Simulation summary

When Na2Hf2ZrS6 (space group C2/m) is calculated with r²SCAN, the states at the Fermi level per eV per atom of its element (Hf 5d) is 0.79, the states at the Fermi level per eV per atom of its element (Zr 4d) is 1.22 and the states at the Fermi level per eV per atom of its element (S 3p) is 0.10.
When Ba$_{2}$AuBi$_{5}$ (space group I4mm) is calculated with r²SCAN+rVV10, the states at the Fermi level per eV per atom of its element (Ba 5d) is 0.33, the states at the Fermi level per eV per atom of its element (Au 5d) is 0.15, the states at the Fermi level per eV per atom of its element (Bi 6s) is 0.039 and the states at the Fermi level per eV per atom of its element (Bi 6p) is 0.61.
We ran r²SCAN on RhCuSn$_{4}$ (space group I4$_{1}$/amd) and found that its states at the Fermi level per eV per atom of its element (Rh 4d) is 0.39, its states at the Fermi level per eV per atom of its element (Cu 3d) is 0.10, its states at the Fermi level per eV per atom of its element (Sn 5s) is 0.088 and its states at the Fermi level per eV per atom of its element (Sn 5p) is 0.26.
When TiSnSe$_{3}$ (space group P2$_{1}$/m) is calculated with r²SCAN+rVV10, the states at the Fermi level per eV per atom of its element (Ti 3d) is 0.84, the states at the Fermi level per eV per atom of its element (Sn 5s) is 0.034, the states at the Fermi level per eV per atom of its element (Sn 5p) is 0.033 and the states at the Fermi level per eV per atom of its element (Se 4p) is 0.064.
We ran r²SCAN on MoFeP$_{2}$ (space group P6$_{3}$/mmc) and found that its states at the Fermi level per eV per atom of its element (Mo 4d) is 0.36, its states at the Fermi level per eV per atom of its element (Fe 3d) is 0.71 and its states at the Fermi level per eV per atom of its element (P 3p) is 0.080.
We ran r²SCAN on HfRhZnAl (space group F-43m) and found that its states at the Fermi level per eV per atom of its element (Hf 5d) is 0.61, its states at the Fermi level per eV per atom of its element (Rh 4d) is 0.35, its states at the Fermi level per eV per atom of its element (Zn 3d) is 0.019 and its states at the Fermi level per eV per atom of its element (Al 3p) is 0.21.
When Ti$_{3}$Zn$_{4}$Al$_{2}$ (space group C2/m) is calculated with r²SCAN, the states at the Fermi level per eV per atom of its element (Ti 3d) is 1.31, the states at the Fermi level per eV per atom of its element (Zn 3d) is 0.018 and the states at the Fermi level per eV per atom of its element (Al 3p) is 0.13.
We ran r²SCAN on SrNi$_{2}$Al$_{3}$ (space group Cmcm) and found that its states at the Fermi level per eV per atom of its element (Sr 4d) is 0.51, its states at the Fermi level per eV per atom of its element (Ni 3d) is 0.44 and its states at the Fermi level per eV per atom of its element (Al 3p) is 0.33.
When La$_{4}$MgFe (space group Immm) is calculated with r²SCAN, the states at the Fermi level per eV per atom of its element (La 5d) is 1.05, the states at the Fermi level per eV per atom of its element (La 4f) is 0.10 and the states at the Fermi level per eV per atom of its element (Fe 3d) is 0.66.
We ran r²SCAN on SrLaPdGe$_{2}$ (space group C2/m) and found that its states at the Fermi level per eV per atom of its element (Sr 4d) is 0.30, its states at the Fermi level per eV per atom of its element (La 5d) is 0.67, its states at the Fermi level per eV per atom of its element (La 4f) is 0.088, its states at the Fermi level per eV per atom of its element (Pd 4d) is 0.28, its states at the Fermi level per eV per atom of its element (Ge 4s) is 0.011 and its states at the Fermi level per eV per atom of its element (Ge 4p) is 0.59.
When MgRhAu (space group Cm) is calculated with r²SCAN, the states at the Fermi level per eV per atom of its element (Rh 4d) is 1.05 and the states at the Fermi level per eV per atom of its element (Au 5d) is 0.14.
We ran r²SCAN on Na2ZnSi (space group Cmcm) and found that its states at the Fermi level per eV per atom of its element (Zn 3d) is 0.001 and its states at the Fermi level per eV per atom of its element (Si 3p) is 0.099.
When La$_{3}$Mg$_{2}$Ag$_{4}$ (space group C2/m) is calculated with r²SCAN, the states at the Fermi level per eV per atom of its element (La 5d) is 1.04, the states at the Fermi level per eV per atom of its element (La 4f) is 0.12 and the states at the Fermi level per eV per atom of its element (Ag 4d) is 0.036.
When Mg$_{2}$Cu$_{7}$Al$_{12}$ (space group P$\bar{6}$) is calculated with r²SCAN, the states at the Fermi level per eV per atom of its element (Cu 3d) is 0.063 and the states at the Fermi level per eV per atom of its element (Al 3p) is 0.23.
When Sr3Pt4Ge4 (space group Immm) is calculated with r²SCAN, the states at the Fermi level per eV per atom of its element (Sr 4d) is 0.28, the states at the Fermi level per eV per atom of its element (Pt 5d) is 0.29, the states at the Fermi level per eV per atom of its element (Ge 4s) is 0.031 and the states at the Fermi level per eV per atom of its element (Ge 4p) is 0.44.
When Sc$_{11}$Rh$_{4}$Ga$_{9}$ (space group Cmmm) is calculated with r²SCAN, the states at the Fermi level per eV per atom of its element (Sc 3d) is 0.66, the states at the Fermi level per eV per atom of its element (Rh 4d) is 0.25, the states at the Fermi level per eV per atom of its element (Ga 4s) is 0.020 and the states at the Fermi level per eV per atom of its element (Ga 4p) is 0.28.